DFT results

RbK2GaAs2 (rubidium potassium gallium arsenide) [Ibam] / r2SCAN+rVV10 / DOS effective mass m$_d$* of the conduction band 0.15 mₑ / N$_c$ at room temperature 1.5e+18 cm^-3 / splitting between the lowest and second-lowest conduction bands 1.20 eV / effective mass of a hole (m*$_h$) 1.4 mₑ / hole density-of-states effective mass 2.2 mₑ / hole effective density of states (Nv) at room temperature 8.4e+19 cm^-3
LiAs [No. 14] / r2SCAN / DOS effective mass m$_d$* of the conduction band 0.98 mₑ / N$_c$ at room temperature 2.4e+19 cm^-3 / splitting between the lowest and second-lowest conduction bands 0.42 eV / effective mass of a hole (m*$_h$) 0.49 mₑ / hole density-of-states effective mass 1.3 mₑ / hole effective density of states (Nv) at room temperature 3.7e+19 cm^-3
BaCrO$_3$ [No. 20] / r2SCAN+U / DOS effective mass m$_d$* of the conduction band 9.6 mₑ / N$_c$ at room temperature 7.4e+20 cm^-3 / energy offset of the next same-spin conduction band 0.00 eV / effective mass of a hole (m*$_h$) 10 mₑ / hole density-of-states effective mass 6.9 mₑ / hole effective density of states (Nv) at room temperature 4.6e+20 cm^-3
thiogallate-type CdAl$_2$Se$_4$ / r2SCAN+rVV10 / DOS effective mass m$_d$* of the conduction band 0.22 mₑ / N$_c$ at room temperature 2.6e+18 cm^-3 / splitting between the lowest and second-lowest conduction bands 0.75 eV / effective mass of a hole (m*$_h$) 1.6 mₑ / hole density-of-states effective mass 8.2 mₑ / hole effective density of states (Nv) at room temperature 5.9e+20 cm^-3
Cs2ThIBr5 [I4mm] / r2SCAN+rVV10 / DOS effective mass m$_d$* of the conduction band 17 mₑ / N$_c$ at room temperature 1.8e+21 cm^-3 / splitting between the lowest and second-lowest conduction bands 0.11 eV / effective mass of a hole (m*$_h$) 1.4 mₑ / hole density-of-states effective mass 2.9 mₑ / hole effective density of states (Nv) at room temperature 1.2e+20 cm^-3
AuPa(PO$_4$)$_2$ [No. 12] / r2SCAN / DOS effective mass m$_d$* of the conduction band 27 mₑ / N$_c$ at room temperature 3.4e+21 cm^-3 / splitting between the lowest and second-lowest conduction bands 0.30 eV / effective mass of a hole (m*$_h$) 27 mₑ / hole density-of-states effective mass 20 mₑ / hole effective density of states (Nv) at room temperature 2.3e+21 cm^-3
CsTlOsCl$_6$ [No. 5] / r2SCAN+rVV10 / DOS effective mass m$_d$* of the conduction band 13 mₑ / N$_c$ at room temperature 1.2e+21 cm^-3 / energy offset of the next same-spin conduction band 0.01 eV / effective mass of a hole (m*$_h$) 4.4 mₑ / hole density-of-states effective mass 6.2 mₑ / hole effective density of states (Nv) at room temperature 3.9e+20 cm^-3
BaSiP2 [I-42d] / r2SCAN+rVV10 / DOS effective mass m$_d$* of the conduction band 0.47 mₑ / N$_c$ at room temperature 8e+18 cm^-3 / splitting between the lowest and second-lowest conduction bands 1.81 eV / effective mass of a hole (m*$_h$) 0.62 mₑ / hole density-of-states effective mass 0.65 mₑ / hole effective density of states (Nv) at room temperature 1.3e+19 cm^-3
KAlS4 [P-1] / r2SCAN+rVV10 / DOS effective mass m$_d$* of the conduction band 3.6 mₑ / N$_c$ at room temperature 1.7e+20 cm^-3 / splitting between the lowest and second-lowest conduction bands 0.47 eV / effective mass of a hole (m*$_h$) 2.6 mₑ / hole density-of-states effective mass 2.9 mₑ / hole effective density of states (Nv) at room temperature 1.2e+20 cm^-3
NaIn2UI6 (sodium indium uranium iodide) [R3] / r2SCAN+U / DOS effective mass m$_d$* of the conduction band 2.9 mₑ / N$_c$ at room temperature 1.2e+20 cm^-3 / energy offset of the next same-spin conduction band 0.06 eV / energy separation to the opposite-spin conduction band minimum 0.37 eV / effective mass of a hole (m*$_h$) 16 mₑ / hole density-of-states effective mass 4.6 mₑ
K$_3$SnF$_7$ [No. 8] / r2SCAN / DOS effective mass m$_d$* of the conduction band 0.71 mₑ / N$_c$ at room temperature 1.5e+19 cm^-3 / splitting between the lowest and second-lowest conduction bands 3.25 eV / effective mass of a hole (m*$_h$) 17 mₑ / hole density-of-states effective mass 19 mₑ / hole effective density of states (Nv) at room temperature 2.1e+21 cm^-3
Pd$_3$P$_2$Se$_6$S$_2$ [No. 164] / r2SCAN+rVV10 / DOS effective mass m$_d$* of the conduction band 0.82 mₑ / N$_c$ at room temperature 1.9e+19 cm^-3 / splitting between the lowest and second-lowest conduction bands 0.80 eV / effective mass of a hole (m*$_h$) 1.9 mₑ / hole density-of-states effective mass 3.6 mₑ / hole effective density of states (Nv) at room temperature 1.7e+20 cm^-3